DFT results

S-doped Σ9 (221)[1-10] symmetric tilt grain boundary of fcc Ir, solute at the most compressed Ir site of the GB, 1 atom per 0.89 nm²
functional: DFT (r2SCAN)
remark: this method missed its lab check
segregation energy from substitutional solution in bulk iridium (negative when the solute is bound): -0.21 eV